Simulation summary

Rh2AuGe (space group Fm-3m) was studied in vdW-DF3-opt2 (remark: doubtful: the cell is unstable against strain in DFT), where its elastic constant C11 equals 236.7 GPa, its elastic constant C12 equals 179.7 GPa and its elastic constant C44 equals -33.36 GPa.

tetragonal Al3Co6MoTa2 (space group P4/mmm) was studied in PBEsol+DMFT, where its largest lasting moment of a d shell in the paramagnet equals 0.174 μB, its largest instantaneous moment of a d shell equals 1.763 μB and its mass enhancement of the quasiparticles equals 1.304.

monoclinic AuAg2Sb4 (space group C2/m) was studied in DFT (r2SCAN), where its density of states within about 0.2 eV of the Fermi level equals 0.491 states/eV per atom.

tetragonal PbO2 (plumbic oxide) (space group I41/amd) (+3% equibiaxial strain in (100), other strain components zero) was studied in HSEsol (remark: doubtful), where its calculated smallest direct gap equals 1.117 eV.